Calculated properties

Crystal	Space group	System	Method	Remark	Defect formation energy at mid-gap [eV]
Cu2ZnSnSe3S	P1	Al incorporated on the Zn sublattice, in the growth that favours it most	r2SCAN with HSE06 band edges	-	0.51
Cu2HgSiTeS3	Cm	Mg incorporated on the Cu sublattice, in the growth that favours it most	r2SCAN with HSE06 band edges	-	0.58
Ba6SrZr(BO3)6	R-3	vacancy on the B sublattice, in the growth that favours it most	r2SCAN with HSE06 band edges	further charges may be stable	2.22
Na5Nd4Si4O16F	I-4	O vacancy, site 8g at 0.05 0.18 0.22, in the growth that favours it most	r2SCAN with HSE06 band edges	further charges may be stable	0.04
Ti2Rh2SbAs	Pm	interstitial H, in the growth that favours it most	r2SCAN with HSE06 band edges	-	1.79
molybdic anhydride (MoO3)	P63/m	interstitial H, in equilibrium with the phases into which the crystal would decompose	r2SCAN with HSE06 band edges	-	0.39
RbGaCr2O8	C2/m	F on O's site, site 4i at 0.32 0 0.88, in equilibrium with the phases into which the crystal would decompose	r2SCAN with HSE06 band edges	further charges may be stable	0.66
zinc-blende gallium monoarsenide	-	H incorporated on the As sublattice, in the growth that favours it most	r2SCAN with HSE06 band edges	-	3.04